Relaxed structures from a DFT study of the Se vacancy at the perfect screw dislocation in ZnSe (F-43m)

They can include metastable forms and reference structures, such as a clean host or a free molecule. Learned potentials proposed many of the starting structures, and made any amorphous part.

The defect in the dipole's cell (Se287Zn288, charge +1), relaxed in r2SCAN:
575
Lattice="21.2817 -19.6264 2.0022 20.5827 19.6264 -2.0039 0 0 16.0278" pbc="T T T"
Zn 30.053 10.249 -0.934
Se 13.784 9.351 -0.85
Zn 27.702 7.044 -0.697
Se 27.72 9.48 -0.722
Zn 16.101 10.158 -0.687
Se 16.098 12.625 -0.711
Se 20.76 9.388 -0.574
Zn 23.068 10.231 -0.587
Zn 18.416 13.437 -0.564
Zn 25.38 13.522 -0.615
Se 18.459 6.09 -0.538
Se 25.409 6.189 -0.532
Zn 20.762 6.934 -0.494
Se 23.066 12.687 -0.545
Zn 25.403 3.75 -0.353
Se 18.389 15.894 -0.433
Zn 20.698 16.737 -0.37
Se 23.131 2.874 -0.277
Zn 18.482 3.636 -0.346
Se 20.628 19.185 -0.077
Zn 40.772 0.392 -0.039
Se 20.954 -0.435 0.058
Se 27.889 -0.381 0.101
Zn 16.348 0.345 0.055
Zn 23.224 0.435 0.059
Se 14.086 -0.51 0.159
Zn 21.034 -2.882 0.321
Se 5.659 2.919 0.31
Se 25.714 -3.645 0.408
Zn 14.108 -2.929 0.541
Zn 28.032 -2.856 0.503
Zn 35.866 3.59 0.537
Zn 7.932 3.795 0.581
Zn 33.057 0.397 0.702
Se 7.961 6.224 0.708
Se 30.399 -6.938 0.782
Se 33.511 2.825 0.805
Zn 11.805 -6.163 0.918
Se 11.802 -3.728 0.942
Zn 31.234 6.953 0.944
Se 10.292 9.391 0.938
Zn 32.729 -6.191 1.019
Se 32.744 -3.734 0.957
Zn 10.309 6.932 1.048
Se 31.225 9.401 1.03
Zn 12.621 10.161 1.133
Se 9.468 -6.928 1.174
Se 12.676 2.725 1.308
Se 14.965 6.053 1.322
Se 28.899 6.212 1.267
Se 17.27 9.351 1.332
Zn 26.552 10.277 1.305
Zn 14.933 13.409 1.292
Zn 7.107 -2.853 1.436
Zn 35.01 -2.894 1.409
Zn 28.851 3.787 1.403
Zn 17.274 6.889 1.44
Se 24.242 9.438 1.412
Zn 19.581 10.183 1.421
Se 19.579 12.642 1.44
Se 26.557 12.728 1.367
Se 4.776 -3.646 1.547
Zn 14.978 3.582 1.514
Se 21.939 6.137 1.522
Zn 24.237 6.989 1.476
Zn 21.89 13.479 1.468
Se 21.863 15.935 1.617
Se 19.673 2.829 1.689
Se 26.593 2.909 1.655
Zn 21.959 3.689 1.708
Se 35.053 -0.482 1.799
Se 6.888 -0.378 1.822
Zn 2.323 0.438 1.917
Zn 19.794 0.389 2.037
Zn 37.297 0.41 1.961
Se 17.52 -0.472 2.081
Se 24.431 -0.396 2.075
Zn 12.789 0.286 2.067
Zn 26.692 0.491 2.075
Zn 8.996 0.631 2.244
Se 20.012 -16.798 2.282
Zn 22.314 -15.931 2.267
Se 22.221 -3.685 2.341
Zn 4.49 3.744 2.326
Se 22.284 -13.486 2.446
Zn 17.568 -2.917 2.36
Zn 24.521 -2.847 2.381
Se 37.125 2.809 2.438
Zn 17.618 -12.73 2.527
Zn 24.589 -12.635 2.503
Zn 19.931 -9.434 2.534
Se 19.931 -6.983 2.507
Zn 22.235 -6.138 2.49
Se 15.277 -3.762 2.535
Se 17.621 -10.281 2.61
Se 24.589 -10.185 2.556
Se 26.907 -6.897 2.6
Zn 15.285 -6.202 2.638
Se 29.246 -3.627 2.568
Se 9.14 3.006 2.608
Se 15.301 -13.579 2.651
Zn 26.9 -9.353 2.678
Zn 29.231 -6.1 2.75
Zn 12.973 -9.448 2.821
Se 31.78 -0.439 2.781
Se 12.969 -7.004 2.89
Zn 31.587 -2.9 2.926
Zn 32.425 3.734 2.889
Se 32.4 6.16 2.931
Se 33.899 -7.009 3.047
Zn 10.653 -2.849 2.974
Se 11.475 6.085 3.097
Zn 30.055 10.237 3.075
Zn 8.303 -6.089 3.217
Se 10.78 -0.449 3.229
Zn 11.523 3.623 3.217
Se 13.786 9.338 3.165
Zn 13.803 6.877 3.295
Zn 27.726 7.004 3.306
Se 27.728 9.45 3.282
Zn 16.104 10.145 3.324
Se 16.103 12.602 3.304
Se 36.222 -3.767 3.369
Se 8.307 -3.628 3.383
Se 30.07 3.044 3.401
Se 20.756 9.39 3.429
Zn 23.064 10.232 3.419
Zn 18.41 13.438 3.445
Zn 25.377 13.525 3.39
Se 18.456 6.089 3.464
Se 25.42 6.176 3.473
Zn 20.758 6.936 3.511
Se 23.064 12.688 3.46
Zn 38.514 -2.919 3.591
Zn 3.588 -2.849 3.581
Se 16.187 2.78 3.572
Se 18.39 15.894 3.584
Zn 20.692 16.743 3.64
Zn 29.937 0.686 3.697
Se 23.146 2.869 3.728
Zn 18.479 3.635 3.657
Zn 25.425 3.735 3.656
Se 38.473 -0.473 3.897
Se 3.465 -0.398 3.893
Zn 33.827 0.335 3.938
Zn 40.749 0.4 3.946
Zn 5.724 0.497 3.878
Se 20.603 19.191 3.927
Se 20.978 -0.43 4.059
Se 27.868 -0.379 4.129
Zn 16.345 0.345 4.059
Zn 23.26 0.43 4.055
Se 23.485 -16.751 4.246
Se 14.084 -0.512 4.165
Zn 18.851 -15.965 4.326
Zn 21.038 -2.877 4.323
Se 5.66 2.919 4.317
Se 18.745 -3.726 4.372
Se 25.715 -3.642 4.415
Se 18.809 -13.524 4.503
Se 25.76 -13.441 4.506
Zn 21.117 -12.676 4.461
Se 21.108 -10.229 4.533
Se 23.415 -6.933 4.505
Zn 18.761 -6.174 4.509
Zn 14.108 -2.931 4.547
Zn 28.039 -2.859 4.522
Zn 35.896 3.611 4.503
Zn 16.461 -9.455 4.63
Zn 23.416 -9.386 4.553
Se 16.457 -7.011 4.631
Zn 25.723 -6.101 4.579
Zn 7.932 3.794 4.588
Zn 14.154 -12.712 4.697
Zn 28.065 -12.607 4.694
Se 28.07 -10.162 4.7
Se 33.606 2.732 4.736
Se 7.961 6.222 4.715
Se 14.143 -10.268 4.8
Se 30.395 -6.942 4.789
Zn 30.402 -9.403 4.908
Zn 11.804 -6.167 4.925
Se 11.801 -3.731 4.949
Se 10.29 9.388 4.944
Zn 32.726 -6.188 5.019
Se 32.742 -3.74 4.958
Zn 31.225 6.966 4.987
Zn 10.308 6.929 5.054
Se 31.224 9.41 5.053
Zn 12.619 10.158 5.14
Se 9.468 -6.937 5.181
Se 12.674 2.723 5.316
Se 14.964 6.047 5.332
Se 28.899 6.199 5.3
Se 17.277 9.334 5.339
Zn 26.552 10.274 5.297
Zn 14.932 13.392 5.295
Zn 35.051 -2.97 5.366
Zn 7.104 -2.853 5.443
Zn 17.276 6.875 5.447
Se 24.241 9.435 5.413
Zn 19.583 10.179 5.428
Se 19.584 12.638 5.445
Se 26.556 12.725 5.367
Zn 14.976 3.578 5.522
Zn 28.876 3.764 5.481
Se 21.938 6.135 5.523
Zn 24.238 6.984 5.473
Zn 21.892 13.48 5.474
Se 4.773 -3.644 5.552
Se 21.865 15.936 5.623
Se 19.672 2.83 5.692
Se 26.602 2.908 5.676
Zn 21.961 3.686 5.706
Se 35.102 -0.548 5.787
Se 6.886 -0.378 5.835
Zn 2.302 0.435 5.928
Zn 37.342 0.366 5.931
Zn 19.794 0.388 6.03
Se 17.52 -0.472 6.083
Se 24.439 -0.392 6.091
Zn 12.788 0.285 6.073
Zn 26.712 0.49 6.112
Se 20.028 -16.792 6.29
Zn 22.322 -15.929 6.274
Se 22.216 -3.685 6.346
Zn 8.994 0.631 6.256
Zn 4.491 3.742 6.334
Zn 17.569 -2.916 6.366
Zn 24.513 -2.843 6.383
Se 37.133 2.782 6.42
Se 22.289 -13.484 6.452
Zn 17.632 -12.723 6.531
Zn 24.591 -12.635 6.51
Zn 19.934 -9.431 6.541
Se 19.931 -6.98 6.514
Zn 22.234 -6.137 6.495
Se 15.278 -3.76 6.542
Se 17.626 -10.274 6.618
Se 24.588 -10.186 6.563
Se 26.901 -6.901 6.606
Zn 15.285 -6.2 6.646
Se 29.235 -3.633 6.58
Se 31.698 -0.426 6.625
Se 9.138 3.006 6.618
Se 15.319 -13.562 6.659
Zn 26.899 -9.355 6.683
Zn 29.224 -6.098 6.75
Zn 12.973 -9.443 6.835
Se 12.969 -7 6.9
Zn 31.567 -2.822 6.89
Zn 32.39 3.612 6.861
Se 32.41 6.069 6.921
Zn 10.652 -2.85 6.98
Se 33.893 -7.011 7.055
Se 11.473 6.084 7.105
Zn 30.052 10.249 7.087
Zn 8.303 -6.091 7.221
Se 10.779 -0.451 7.236
Zn 11.522 3.622 7.226
Se 13.785 9.337 7.174
Zn 13.801 6.875 7.303
Zn 27.706 7.034 7.297
Se 27.72 9.473 7.285
Zn 16.11 10.118 7.329
Se 16.12 12.574 7.294
Se 36.211 -3.782 7.391
Se 8.307 -3.63 7.387
Se 30.079 2.888 7.448
Se 20.758 9.387 7.435
Zn 23.066 10.23 7.421
Zn 25.38 13.522 7.393
Se 18.456 6.088 7.475
Se 25.411 6.18 7.477
Zn 20.76 6.931 7.515
Se 23.066 12.686 7.465
Zn 18.421 13.428 7.451
Zn 38.503 -2.93 7.598
Zn 3.59 -2.847 7.588
Se 16.187 2.779 7.579
Se 18.396 15.889 7.589
Zn 20.701 16.736 7.646
Zn 33.757 0.227 7.744
Se 23.137 2.872 7.732
Zn 18.48 3.634 7.663
Zn 25.416 3.737 7.66
Se 38.443 -0.485 7.933
Se 3.454 -0.397 7.902
Zn 5.716 0.498 7.886
Se 20.591 19.185 7.936
Zn 23.231 0.431 8.044
Zn 40.725 0.391 7.957
Se 20.958 -0.435 8.061
Zn 16.347 0.344 8.064
Zn 30.14 0.479 8.125
Se 14.085 -0.511 8.171
Se 27.879 -0.378 8.166
Se 23.488 -16.752 8.255
Zn 18.846 -15.973 8.325
Zn 21.035 -2.882 8.331
Se 5.656 2.92 8.328
Se 18.741 -3.73 8.38
Se 25.69 -3.654 8.42
Se 18.812 -13.53 8.508
Se 25.76 -13.442 8.514
Zn 21.118 -12.681 8.467
Se 21.106 -10.233 8.54
Se 23.406 -6.939 8.512
Zn 18.757 -6.178 8.517
Zn 27.995 -2.839 8.506
Zn 35.908 3.588 8.465
Zn 16.455 -9.465 8.637
Zn 23.412 -9.391 8.56
Se 16.453 -7.019 8.639
Zn 25.713 -6.11 8.583
Zn 14.108 -2.929 8.554
Zn 7.929 3.794 8.598
Zn 14.147 -12.733 8.695
Zn 28.064 -12.609 8.701
Se 28.066 -10.164 8.707
Se 33.619 2.672 8.74
Se 7.959 6.224 8.724
Se 14.137 -10.286 8.808
Se 30.385 -6.948 8.793
Zn 30.398 -9.409 8.913
Zn 11.804 -6.163 8.934
Se 32.698 -3.738 8.939
Zn 31.231 6.945 8.947
Zn 32.712 -6.198 9.02
Se 11.801 -3.728 8.957
Se 10.289 9.39 8.952
Se 31.227 9.395 9.05
Zn 10.308 6.929 9.062
Zn 12.615 10.161 9.147
Se 9.467 -6.928 9.191
Se 12.675 2.725 9.324
Se 14.966 6.049 9.34
Se 28.889 6.238 9.282
Zn 26.548 10.281 9.305
Zn 14.952 13.334 9.274
Zn 34.986 -2.999 9.351
Zn 7.108 -2.853 9.447
Zn 28.861 3.818 9.382
Se 17.275 9.341 9.359
Se 24.239 9.438 9.42
Zn 19.587 10.172 9.435
Se 26.555 12.731 9.376
Zn 14.978 3.578 9.53
Se 21.936 6.135 9.531
Zn 17.277 6.88 9.459
Zn 24.233 6.988 9.476
Se 19.587 12.631 9.453
Zn 21.897 13.475 9.481
Se 4.777 -3.646 9.556
Se 21.872 15.933 9.628
Se 19.667 2.827 9.699
Se 26.6 2.913 9.674
Zn 21.953 3.686 9.71
Se 34.974 -0.554 9.765
Se 6.888 -0.378 9.838
Zn 2.295 0.435 9.938
Zn 37.238 0.376 9.912
Zn 19.79 0.386 10.04
Se 17.517 -0.474 10.091
Se 24.378 -0.403 10.091
Zn 12.789 0.286 10.081
Zn 26.625 0.48 10.067
Se 20.027 -16.798 10.293
Zn 22.321 -15.933 10.278
Zn 8.995 0.633 10.261
Zn 4.484 3.741 10.344
Se 22.21 -3.691 10.358
Zn 17.567 -2.919 10.374
Zn 24.507 -2.852 10.394
Se 31.352 -0.381 10.427
Se 37.136 2.779 10.404
Se 22.286 -13.488 10.46
Zn 17.629 -12.733 10.53
Zn 24.589 -12.639 10.517
Zn 19.931 -9.437 10.548
Se 19.927 -6.986 10.522
Zn 22.23 -6.143 10.504
Se 15.276 -3.762 10.549
Se 17.623 -10.283 10.624
Se 24.583 -10.19 10.571
Se 26.887 -6.908 10.614
Se 29.183 -3.649 10.577
Se 9.14 3.008 10.624
Se 15.316 -13.583 10.659
Zn 26.893 -9.362 10.69
Zn 15.284 -6.203 10.652
Zn 12.972 -9.447 10.837
Zn 29.208 -6.119 10.754
Zn 31.486 -2.845 10.828
Se 12.968 -7.004 10.906
Zn 32.458 3.697 10.875
Se 32.416 6.116 10.921
Zn 10.653 -2.847 10.988
Se 33.889 -7 11.06
Zn 33.384 0.754 11.089
Se 11.476 6.088 11.112
Zn 30.053 10.244 11.083
Zn 8.302 -6.086 11.23
Se 10.78 -0.448 11.244
Zn 11.524 3.625 11.233
Se 13.787 9.345 11.178
Se 36.249 -3.82 11.319
Zn 13.803 6.881 11.31
Zn 27.701 7.038 11.301
Se 27.719 9.477 11.291
Zn 16.105 10.145 11.347
Se 16.1 12.611 11.328
Se 8.307 -3.626 11.395
Se 30.06 3.102 11.418
Se 20.76 9.387 11.445
Zn 23.067 10.23 11.431
Zn 25.38 13.524 11.402
Se 18.458 6.088 11.484
Se 25.407 6.185 11.482
Zn 20.761 6.932 11.524
Se 23.068 12.686 11.474
Zn 18.421 13.409 11.458
Zn 38.541 -2.96 11.619
Zn 3.597 -2.85 11.592
Se 16.188 2.778 11.588
Zn 25.403 3.744 11.648
Se 18.415 15.874 11.595
Zn 29.734 0.773 11.653
Se 23.129 2.872 11.738
Zn 18.48 3.633 11.673
Zn 20.721 16.741 11.653
Se 38.374 -0.491 11.92
Se 3.46 -0.399 11.903
Zn 5.721 0.499 11.889
Se 20.593 19.188 11.929
Zn 40.711 0.382 11.952
Se 20.952 -0.436 12.074
Zn 16.347 0.344 12.073
Zn 23.222 0.435 12.067
Se 14.084 -0.511 12.179
Se 27.763 -0.386 12.171
Se 23.478 -16.753 12.267
Zn 18.859 -15.978 12.322
Zn 21.031 -2.882 12.341
Se 5.658 2.92 12.333
Se 18.739 -3.731 12.388
Se 25.701 -3.647 12.436
Zn 35.897 3.563 12.417
Se 18.807 -13.538 12.514
Se 25.757 -13.443 12.523
Zn 21.114 -12.684 12.473
Se 21.104 -10.236 12.548
Se 23.409 -6.939 12.521
Zn 18.757 -6.179 12.524
Zn 28.022 -2.86 12.548
Zn 16.459 -9.463 12.641
Zn 23.412 -9.391 12.568
Se 16.453 -7.018 12.646
Zn 25.715 -6.106 12.598
Zn 14.108 -2.93 12.561
Zn 7.931 3.798 12.604
Zn 14.17 -12.725 12.695
Zn 28.063 -12.608 12.71
Se 28.067 -10.162 12.715
Se 33.632 2.585 12.706
Se 7.963 6.227 12.73
Se 14.142 -10.282 12.813
Se 30.378 -6.943 12.799
Zn 30.4 -9.409 12.923
Zn 11.804 -6.165 12.939
Se 32.652 -3.673 12.935
Zn 32.687 -6.17 13.011
Se 11.801 -3.729 12.963
Zn 31.224 6.964 12.97
Se 10.295 9.399 12.959
Zn 10.311 6.936 13.069
Se 31.225 9.407 13.054
Zn 12.621 10.182 13.146
Se 9.467 -6.931 13.195
Zn 35 -3.501 13.307
Se 12.677 2.726 13.33
Se 14.967 6.051 13.346
Se 28.879 6.262 13.3
Zn 26.55 10.28 13.316
Zn 14.928 13.435 13.316
Zn 28.804 3.854 13.433
Se 17.276 9.345 13.362
Se 24.241 9.439 13.43
Zn 19.588 10.175 13.445
Se 26.556 12.731 13.385
Zn 7.109 -2.851 13.455
Zn 14.979 3.58 13.537
Se 21.938 6.137 13.541
Zn 17.277 6.883 13.465
Zn 24.235 6.989 13.488
Se 19.586 12.634 13.465
Zn 21.896 13.476 13.489
Se 4.778 -3.644 13.565
Se 21.873 15.933 13.639
Se 19.67 2.828 13.709
Se 26.568 2.924 13.678
Zn 21.956 3.688 13.723
Se 6.892 -0.376 13.842
Zn 2.3 0.434 13.934
Zn 37.755 0.567 13.988
Se 17.516 -0.474 14.101
Se 24.38 -0.399 14.112
Zn 12.791 0.287 14.089
Zn 19.788 0.388 14.053
Zn 26.619 0.507 14.132
Se 20.001 -16.806 14.313
Zn 22.309 -15.939 14.292
Zn 9 0.634 14.264
Zn 4.487 3.742 14.349
Se 22.21 -3.691 14.365
Zn 17.567 -2.918 14.382
Zn 24.507 -2.85 14.406
Se 37.068 2.809 14.435
Se 22.281 -13.492 14.468
Zn 17.619 -12.74 14.534
Zn 24.586 -12.638 14.525
Se 19.926 -6.988 14.529
Zn 22.23 -6.143 14.512
Se 17.619 -10.29 14.63
Se 24.588 -10.186 14.578
Zn 19.928 -9.44 14.555
Se 26.909 -6.893 14.622
Se 15.276 -3.762 14.556
Se 29.269 -3.615 14.593
Se 9.141 3.009 14.629
Se 15.307 -13.607 14.663
Zn 26.9 -9.351 14.699
Zn 15.285 -6.203 14.66
Se 31.967 -0.411 14.727
Zn 12.975 -9.446 14.844
Zn 29.233 -6.091 14.775
Se 12.969 -7.003 14.913
Zn 32.353 3.643 14.88
Se 32.402 6.085 14.911
Se 33.889 -6.973 15.047
Zn 10.653 -2.848 14.995
Zn 31.592 -2.801 14.995
Se 11.476 6.09 15.118
Zn 8.303 -6.087 15.235
Zn 11.525 3.627 15.239
Se 10.781 -0.448 15.251
Zn 13.803 6.887 15.312
Se 36.18 -3.683 15.385
Se 8.307 -3.626 15.402
Se 30.023 2.968 15.37
Zn 29.98 0.568 15.51
Zn 38.537 -2.941 15.584
Zn 3.598 -2.849 15.602
Se 16.189 2.78 15.595
Se 3.463 -0.398 15.903
Zn 5.724 0.498 15.893
Se 38.472 -0.497 15.976
Se 23.48 -16.755 16.271
Zn 18.832 -15.957 16.35
Se 18.74 -3.731 16.395
Se 18.798 -13.526 16.524
Se 25.759 -13.442 16.528
Zn 21.114 -12.682 16.482
Se 23.414 -6.936 16.526
Zn 18.756 -6.18 16.531
Se 21.105 -10.234 16.554
Zn 16.453 -9.468 16.648
Zn 23.413 -9.389 16.575
Zn 25.722 -6.105 16.602
Zn 14.15 -12.743 16.699
Zn 28.064 -12.606 16.715
Se 28.07 -10.159 16.721
Se 16.452 -7.022 16.652
Se 14.138 -10.295 16.817
Zn 30.403 -9.401 16.931
